Calculated properties

Within r²SCAN+rVV10, RbTi(CO3)2 (R-3m) is found to have a calculated energy gap of 0.7 eV.

Within r²SCAN+U, Co2(PO4)(OH) (cobalt hydroxyphosphate) (Pnnm) is found to have a largest atomic magnetic moment of 2.60 μB, a net magnetization of 0.00 T and a lowest energy among non-FM spin configurations, referenced to FM of -14 meV per magnetic atom.